First-principles data

Within DFT-r2SCAN, Cr_i in B20 RuSi is found to have a shortest Cr–Si bond length, q = +4 of 2.13 angstrom and a shortest Cr–Si bond length, q = +3 of 2.16 angstrom.
Within DD-RSH-CAM, Cr_i in zinc-blende Ge0.5Si0.5 is found to have a shortest Cr–Si bond length, q = +1 of 2.50 angstrom and a shortest Cr–Si bond length, q = 0 of 2.49 angstrom.